First-principles data

According to MGGAC, Pb_Ge in tetragonal PdTi2Ge2 (P4/mbm) (x_Pb = 12.5%) has a density of states within about 0.4 eV of the Fermi level of 0.675 states/eV per atom.

At the DFT (LDA) level, monoclinic PbCdOCl2 (P2_1/c) shows a calculated smallest direct gap of 3.197 eV.

At the DFT-r2SCAN level, V_O^{0} in cubic Ra2LuSbO6 (Fm-3m) (relative to the pure elements, supercell of 30 atoms) shows a formation energy of 4.89 eV.

According to DFT-r2SCAN, tetragonal AlB4N4As (I-4m2) has a lattice constant a of 2.828 Å and a lattice constant c of 20.33 Å.

At the r²SCAN+D3(BJ) level, Ge_Si (next to 2 Hf, 2 Mo and 2 Pt) in monoclinic HfMoPt4Si6 (Pm) (1 of 12 replaced) (remark: doubtful: it includes the strain energy of another functional's geometry) shows a substitution energy of 0.45 eV.

At the optB88-vdW level, the (11-20) surface of MgLaPd2 (R-3m) (9.0 Å film) shows a density of states within about 0.2 eV of the Fermi level of 0.608 states/eV per atom.

According to DFT-r2SCAN, tetragonal Ti2Nb5Pd (I4/mmm) has a lattice constant a of 6.598 Å, a lattice constant c of 6.303 Å, a density of 8.068 g/cm³, a mean distance to the nearest neighbour of 2.815 Å and a mean distance from Ti to its 8 nearest neighbours of 2.815 Å.

According to r²SCAN+D3(BJ), V_Mo^{0} (next to 3 S and 3 Se) in trigonal WMo2S3Se3 (P3m1) (relative to the pure elements, supercell of 36 atoms) has a formation energy of 6.06 eV.

At the DFT-PBEsol level, a neutral F vacancy in Rb2ReFCl5 (I4mm) (36-atom cell) (remark: doubtful: two programs disagree under PBEsol) shows a largest spin moment on one atom of 2.405 μB.

At the DFT-r2SCAN level, monoclinic TiNbSi4(1 0 0) surface (C2/m) (d_slab = 6.8 Å) shows a density of states within about 0.2 eV of the Fermi level of 0.489 states/eV per atom.

According to MS1, a sheet of MgVI4 (P2/m) (1 layer) has an ionization potential of 5.33 eV.

According to PET-OMat-S (machine-learned potential), tetragonal LaCoIrGe2(1 0 0) surface (I-4m2) (d_slab = 4.1 Å) has a surface energy of 1.20 J/m2.

According to PBEsol+SOC, a slab model of the (010) surface of PbS2 (thickness t ≈ 10 Å) has a calculated band gap of 0.39 eV.

According to vdW-DF-C09, a slab model of the (010) surface of ordered Sr0.5Ca0.5Ga (≈8-Å-thick layer with the outermost Ca substituted by Cd, indices in the ordered crystal's lattice basis) (remark: doubtful) has a work function of 2.92 eV.

According to DFT-PBEsol, monoclinic KNa2H3Cl6 (C2/m) has a formation energy of -1.24 eV/atom.

At the r²SCAN+SOC level, the (110) surface of TiPtCuAl (F-43m) (4.3 Å film) shows a work function of 4.52 eV.

At the HSE06@PBE level, a nanosheet of Sb2Se3 shows an ionization potential of 5.39 eV.

At the DFT-r2SCAN level, Li_i^{0} in monoclinic SrPdPO5 (C2/c) (relative to the pure elements, supercell of 32 atoms) shows a formation energy of -3.06 eV.

According to HISS, Ta5Nb (R-3m) has a longitudinal speed of sound in a polycrystal of 4.505 km/s, a transverse speed of sound in a polycrystal of 2.160 km/s and an elastic Debye temperature of 273.7 K.

According to DFT-PBEsol, tetragonal Co6Pd(1 0 0) surface (I4/mmm) (d_slab = 3.8 Å) has a magnetic moment of 1.63 μB/atom.

At the DFT-r2SCAN level, W_Mo in tetragonal Mo2RhCo (P4/mmm) (1 of 16 replaced) shows a substitution energy of 0.05 eV.

At the PET-OMat-S (machine-learned potential) level, cubic LiScAuAl(1 1 0) surface (F-43m) (d_slab = 6.8 Å) shows a surface energy of 1.21 J/m2.

At the HISS level, orthorhombic Cd2OSe (Pnma) shows a calculated widest gap near the Fermi level of 0.954 eV and a calculated gap between filled and empty levels of 0.954 eV.

According to DFT-r2SCAN, rhombohedral AuCoO2(10-10) surface (R-3m) (d_slab = 8.3 Å) has a largest spin moment on one atom of 2.287 μB.

According to BEEF-vdW, monoclinic Sr8RhAu2 (C2/m) has a formation energy of -0.40 eV/atom.

According to rev-vdW-DF2, monoclinic In5AlP4As2 (Pm) has a calculated widest gap near the Fermi level of 0.428 eV and a calculated gap between filled and empty levels of 0.428 eV.

At the DFT-PBEsol level, monoclinic La2PdZn(1 1 0) surface (P2_1/m) (d_slab = 10.6 Å) shows a density of states within about 0.2 eV of the Fermi level of 1.083 states/eV per atom.

At the DFT-r2SCAN level, V_C^{0} (site 1 of 3) in rhombohedral ordered Hf0.2Ti0.8C (R-3m) (40 atoms/cell) shows a mean outward shift of the defect site's first shell of neighbours of 0.075 Å and a largest shift of a host atom of 0.095 Å.

According to r²SCAN+SOC, orthorhombic ScGe(0 0 1) surface (Pnma) (d_slab = 8.1 Å) has a work function of 3.84 eV.

According to DFT-HSE06, orthorhombic Sr2CaP4 (Fdd2) has a volume of 24.9 Å³/atom.

According to PBEsol+DMFT, Mn2PtGe (P4/mmm) has a largest lasting moment of a d shell in the paramagnet of 3.479 μB and a largest instantaneous moment of a d shell of 3.651 μB.

At the HISS level, Fe_Co in tetragonal CoPt3 (I4/mmm) (1 of 8 replaced) shows a density of states within about 0.4 eV of the Fermi level of 0.487 states/eV per atom, a spin polarisation near the Fermi level of -41.32 %, a net spin moment of the cell of 31.64 μB and a largest spin moment on one atom of 3.651 μB.